Computed values

We ran ωB97M-V/SMD//B3LYP-D4 on the Si–O bond cleavage of Si(CH2CH2CF3)(CH3)2–OSiH3 by HF in aqueous solution (cluster model of a silylated oxide or low-k dielectric film) (3 extra explicit H2O, [etchant] = 1 M, associative pathway) (remark: this method missed its lab check) and found that its gas-phase electronic contribution to the activation free energy at 25 °C is 80.1 kJ/mol, its continuum solvation correction ΔΔG_solv to the free-energy barrier at 25 °C is -40.2 kJ/mol, its ΔZPE term of the free-energy barrier ΔG‡ at 25 °C is 10.0 kJ/mol, its thermal contribution to the activation enthalpy (excluding zero-point energy) at 25 °C is -1.0 kJ/mol and its entropy correction (-TΔS) to the Gibbs activation energy at 25 °C is 57.4 kJ/mol.